| compound | system | theory | remark | result |
|---|---|---|---|---|
| decomposition of adsorbed SiHN(C(CH₃)(NCH(CH₃)₂))(CH(CH₃)₂) to adsorbed N,N'-diisopropylacetamidinate and adsorbed SiH on the Ni termination of δ-Ni₂Si(100) (indexed with b < a < c) | iPr-amd: N,N'-diisopropylacetamidinate | rev-vdW-DF2 | - | N-Si distance in the transition state (breaking bond) 2.71 Å; magnitude of the transition state's imaginary frequency (rigid slab) 124 cm-1; net Bader charge on the adsorbate in the transition state 0.17 e; zero-point correction to the forward barrier -0.04 eV |
| SiIN(CH₃)₂(a) → N(CH₃)₂(a) + SiI(a) at the Si-terminated TaSi₂(101̄2) surface | - | rev-vdW-DF2 | - | N-Si distance in the transition state (breaking bond) 2.78 Å; magnitude of the transition state's imaginary frequency (rigid slab) 99 cm-1; net Bader charge on the adsorbate in the transition state -0.94 e; zero-point correction to the forward barrier -0.05 eV |
| SiFN(CH₃)₂(a) → N(CH₃)₂(a) + SiF(a) at the Si-terminated NbSi₂(101̄2) surface | - | rev-vdW-DF2 | the barrier may be too low, as DFT didn't follow the whole path | N-Si distance in the transition state (breaking bond) 2.57 Å; magnitude of the transition state's imaginary frequency (rigid slab) 85 cm-1; net Bader charge on the adsorbate in the transition state -0.81 e; zero-point correction to the forward barrier -0.04 eV |
| reaction Si(CH3)(N(C(CH3)(NCH3))(CH3))* → Me-amd* + SiCH3* on Ir(111) | Me-amd: N,N'-dimethylacetamidinate | rev-vdW-DF2 | - | N-Si distance in the transition state (breaking bond) 2.41 Å; magnitude of the transition state's imaginary frequency (rigid slab) 200 cm-1; net Bader charge on the adsorbate in the transition state 0.96 e; zero-point correction to the forward barrier -0.02 eV |
| the reaction SiClN(CH3)2* → N(CH3)2* + SiCl* on Si-terminated NiSi2(111) | - | rev-vdW-DF2 | - | N-Si distance in the transition state (breaking bond) 2.74 Å; magnitude of the transition state's imaginary frequency (rigid slab) 90 cm-1; net Bader charge on the adsorbate in the transition state -0.65 e; zero-point correction to the forward barrier -0.06 eV |
| splitting of surface-bound SiClN(CH₃)₂ into surface-bound N(CH₃)₂ and SiCl on the Si-terminated (210) face of TiSi (b shortest, a longest) | - | rev-vdW-DF2 | the saddle has no imaginary mode on a rigid slab | N-Si distance in the transition state (breaking bond) 3.44 Å; net Bader charge on the adsorbate in the transition state -0.67 e; zero-point correction to the forward barrier -0.07 eV |
| breakdown of SiH₃N(CH₃)₂ already adsorbed on Co/Si-terminated CoSi(100) into N(CH₃)₂* and SiH₃* | - | rev-vdW-DF2 | it probably has a faster way to split | N-Si distance in the transition state (breaking bond) 2.64 Å; magnitude of the transition state's imaginary frequency (rigid slab) 22 cm-1; net Bader charge on the adsorbate in the transition state -0.38 e; zero-point correction to the forward barrier -0.05 eV |
| reaction Si(CH3)(N(C(CH3)(NCH3))(CH3))* → Me-amd* + SiCH3* on Cu(111) | Me-amd: N,N'-dimethylacetamidinate | rev-vdW-DF2 | - | N-Si distance in the transition state (breaking bond) 2.78 Å; magnitude of the transition state's imaginary frequency (rigid slab) 84 cm-1; net Bader charge on the adsorbate in the transition state -0.08 e; zero-point correction to the forward barrier -0.02 eV |
| the reaction SiN* → N* + Si* on Mo(110) | - | rev-vdW-DF2 | - | N-Si distance in the transition state (breaking bond) 2.44 Å; magnitude of the transition state's imaginary frequency (rigid slab) 137 cm-1; net Bader charge on the adsorbate in the transition state -1.25 e; zero-point correction to the forward barrier -0.03 eV |
| splitting of adsorbed SiH₂N(C(CH₃)(NCH₃))(CH₃) into surface-bound SiH₂ and N,N'-dimethylacetamidinate fragments on the CoSi₂(111) face terminated by silicon | Me-amd: N,N'-dimethylacetamidinate | rev-vdW-DF2 | - | N-Si distance in the transition state (breaking bond) 2.33 Å; magnitude of the transition state's imaginary frequency (rigid slab) 138 cm-1; net Bader charge on the adsorbate in the transition state -0.36 e; zero-point correction to the forward barrier -0.02 eV |
| SiIN(C(CH₃)(NCH₃))(CH₃)* → Me-amd* + SiI* on the Ni/Si-terminated NiSi(111) surface | Me-amd: N,N'-dimethylacetamidinate | rev-vdW-DF2 | the surface itself rearranges; a lower path, on which other bonds change too, may exist | N-Si distance in the transition state (breaking bond) 2.27 Å; magnitude of the transition state's imaginary frequency (rigid slab) 124 cm-1; net Bader charge on the adsorbate in the transition state -0.59 e; zero-point correction to the forward barrier -0.01 eV |
| cleavage of adsorbed SiCl₂N(C(CH₃)(NCH₃))(CH₃) into surface-bound N,N'-dimethylacetamidinate and SiCl₂ on the silicon-terminated (011) face of IrSi (axes chosen so that b < a < c) | Me-amd: N,N'-dimethylacetamidinate | rev-vdW-DF2 | - | N-Si distance in the transition state (breaking bond) 2.56 Å; magnitude of the transition state's imaginary frequency (rigid slab) 130 cm-1; net Bader charge on the adsorbate in the transition state -0.96 e; zero-point correction to the forward barrier -0.06 eV |